Computed values

We ran DFT (LDA) on Y₂GeSiO₇ [Cm] (+1.5% uniaxial strain along [001]) and found that its effective mass of electrons is 0.47 m0.
We ran DFT (r2SCAN) on alpha-Li₃N (+1% biaxial strain in the (0001) plane) and found that its effective mass of electrons is 0.35 m0.
When Hf₃Zr₃N₄O₆ [Cm] (+3% uniaxial strain along [010]) is calculated with DFT (PBE), the effective mass of electrons is 1.00 m0.
When Al2Ga6Te3Se3S2 [Pm] (at 4.5 GPa) is calculated with GLLB-SC, the effective mass of electrons is 0.50 m0.
We ran DFT (PBEsol) on Ga4Al2SbPAs4 [C2] (+2% biaxial strain in the (001) plane, other dimensions held) and found that its effective mass of electrons is 0.04 m0.
When GeSi3 [Cm] is calculated with GFN1-xTB (tight binding) (remark: doubtful), the effective mass of electrons is 0.35 m0.
We ran DFT (PBEsol) on Ga₂Al₂B₃As₇ [I4̄m2] (-2.4% uniaxial strain along [100]) (remark: doubtful) and found that its effective mass of electrons is 0.62 m0.
When InScO₃ [C2/m] is calculated with WC, the effective mass of electrons is 0.41 m0.
When GaAl₄P₄As [R3m] (at 4 GPa) is calculated with DFT (LDA), the effective mass of electrons is 0.32 m0.
We ran DFT (r2SCAN) on In₆P₅N [P31m] and found that its effective mass of electrons is 0.06 m0.
When Pb5SeTe4 [R-3m] (-1.5% uniaxial strain along [11-20]) is calculated with LAK, the effective mass of electrons is 0.16 m0.
We ran DFT (PBEsol) on ordered CdS₀.₆Se₀.₄ [R3m] (+1.5% uniaxial strain along [0001], other dimensions held) and found that its effective mass of electrons is 0.08 m0.